First-principles data

Crystal  System  Theory  Remark  O 1s XPS binding energy shift (initial-state approximation) referenced to the mean of all O sites in the defect-free film [eV]  ΔE_B(O 1s, initial state) with respect to the same site in the defect-free cell [eV]
amorphous InGaZnO₄  O atom (neighbours Zn at 1.95 Å (which has 5 O), In at 2.10 Å (6 O), In at 2.10 Å (5 O); H at 2.25 Å; 2.25 Å from the defect) at an O vacancy holding one H (charge -1; as H on metal; the missing O was bonded to 3 In and 1 Zn; nearest metals Zn at 1.6 Å, In at 1.9 Å, In at 2.4 Å, In at 2.4 Å and Ga at 3.5 Å)  r2SCAN  not checked against measurements; a learned potential made the glass; metals trap two of the electrons, and in HSE06 such forms are almost never as stable as charge +1; without the cell's charged background, about 0.2 eV higher per unit of positive charge; with the core hole its sign may differ  -0.66  -0.79